{"formula": "orthorhombic NbW2MoS8", "sg": "Pmm2, orthorhombic", "xc": "rSCAN", "density of states within about 0.4 eV of the Fermi level [states/eV per atom]": 0.273}
{"formula": "trigonal Mo3VSe7Te", "sg": "P3m1, trigonal", "case": "Sb incorporated on the Se sublattice (site 7 of 7), x_Sb = 14.3%", "xc": "DFT (LDA)", "density of states within about 0.4 eV of the Fermi level [states/eV per atom]": 0.461, "net spin moment of the cell [μB]": 0.001, "largest spin moment on one atom [μB]": 0.001, "spin polarisation near the Fermi level [%]": -2.36}
{"formula": "monoclinic Pd8PtTe6", "sg": "Pm, monoclinic", "case": "intermediate pair", "xc": "r2SCAN+SOC", "density of states within about 0.4 eV of the Fermi level [states/eV per atom]": 0.521}
{"formula": "A15 Nb3Pt", "sg": "Pm-3n, cubic", "case": "vanadium incorporated on the Pt sublattice, 1 out of 8", "xc": "DFT (PBEsol)", "density of states within about 0.4 eV of the Fermi level [states/eV per atom]": 0.995}
{"formula": "tetragonal V2PdCu", "sg": "P4/mmm, tetragonal", "case": "neutral Pd-on-vanadium antisite defect, 32-atom host supercell", "xc": "DFT (PBEsol)", "density of states within about 0.4 eV of the Fermi level [states/eV per atom]": 0.994}
{"formula": "monoclinic Ag4CuNi4", "sg": "C2/m, monoclinic", "xc": "DFT (r2SCAN)", "density of states within about 0.4 eV of the Fermi level [states/eV per atom]": 0.683, "spin polarisation near the Fermi level [%]": -55.22, "largest spin moment on one atom [μB]": 0.665, "energy of mixing from Ag4Cu5 and Ag4Ni5 in the C2/m structure [meV/atom]": 12.90}
{"formula": "tetragonal Zr4CuP", "sg": "P4/mcc, tetragonal", "xc": "optB88-vdW", "density of states within about 0.4 eV of the Fermi level [states/eV per atom]": 0.938}
{"formula": "hexagonal HfMoN2", "sg": "P-6m2, hexagonal", "case": "vanadium incorporated on the Mo sublattice, x_V = 12.5%", "xc": "DFT (PBEsol)", "density of states within about 0.4 eV of the Fermi level [states/eV per atom]": 0.441}
{"formula": "trigonal Co2Al2Ge", "sg": "P-3m1, trigonal", "case": "neutral interstitial Co, 30-atom host supercell", "xc": "mBEEF", "density of states within about 0.4 eV of the Fermi level [states/eV per atom]": 0.482}
{"formula": "hexagonal Ta3Bi2S6", "sg": "P6_3/mcm, hexagonal", "case": "Mo incorporated on the Bi sublattice, 1 out of 8", "xc": "DFT (PBEsol)", "remark": "doubtful: two programs disagree under PBEsol", "density of states within about 0.4 eV of the Fermi level [states/eV per atom]": 0.379, "net spin moment of the cell [μB]": 2.815, "largest spin moment on one atom [μB]": 2.451}
{"formula": "tetragonal Ca2Co4Ge3P", "sg": "P4mm, tetragonal", "xc": "vdW-DF-C09", "density of states within about 0.4 eV of the Fermi level [states/eV per atom]": 0.625, "spin polarisation near the Fermi level [%]": 5.67, "largest spin moment on one atom [μB]": 0.291}
{"formula": "tetragonal Ca5Ge3", "sg": "I4/mcm, tetragonal", "case": "neutral Ca vacancy defect (5-fold site), 32-atom host supercell", "xc": "hybrid DFT (HSE06)", "remark": "doubtful: the average over energy may be far from the value at the Fermi level itself, and can even change the other way", "density of states within about 0.4 eV of the Fermi level [states/eV per atom]": 0.406}
{"formula": "tetragonal Hf4NbN4", "sg": "I4/m, tetragonal", "case": "neutral Hf vacancy defect, 36-atom host supercell", "xc": "hybrid DFT (HSE06)", "density of states within about 0.4 eV of the Fermi level [states/eV per atom]": 0.291}
{"formula": "Ca2PtNi3", "sg": "R-3m", "case": "neutral N interstitial, 24-atom cell", "xc": "hybrid DFT (HSE06)", "density of states within about 0.4 eV of the Fermi level [states/eV per atom]": 0.380}
{"formula": "tetragonal MoCoGa", "sg": "I4mm, tetragonal", "xc": "hybrid DFT (HSE06)", "density of states within about 0.4 eV of the Fermi level [states/eV per atom]": 0.468, "spin polarisation near the Fermi level [%]": -47.09, "largest spin moment on one atom [μB]": 1.611}
{"formula": "tetragonal Zr2InSn", "sg": "P4/mmm, tetragonal", "case": "neutral Sn vacancy defect, 32-atom host supercell", "xc": "DFT (LDA)", "density of states within about 0.4 eV of the Fermi level [states/eV per atom]": 0.664}